Computed values

A foreign Mg atom on the (110) crystal face of Mo (molybdenum) [No. 229] (unreconstructed vicinal (5 4 -1) surface, steps along [1-11], terrace width 11.5 Å, one Mg atom per 8.1 Å of step length) was studied in PBEsol (remark: the same calculation in r2SCAN+rVV10 missed its lab check), where its binding energy to the step (from its best terrace site to its best step site, positive if it gathers at steps) equals 0.49 eV, its change in the step energy per length (on moving the Mg from the terrace to the step) equals -60 meV/Å, its log10 of the ratio of its best step site's occupancy to its best terrace site's (dilute Boltzmann estimate at 25 °C) equals 8.2, its log10 of the ratio of its best step site's occupancy to its best terrace site's (dilute Boltzmann estimate at 200 °C) equals 5.2 and its log10 of the ratio of its best step site's occupancy to its best terrace site's (dilute Boltzmann estimate at 400 °C) equals 3.6.